DFT results

Se in Al28Ga20N48 | r2SCAN (Freysoldt) | energy depth of the (+/−) defect level -0.543 eV | optical ionisation energy 0.0799 eV
C in Al32Ga12In4N48 at +2% strain | HSE (32% exact exchange) with Kumagai-Oba charge correction | energy depth of the (+/−) defect level 1.08 eV | U_eff 1.61 eV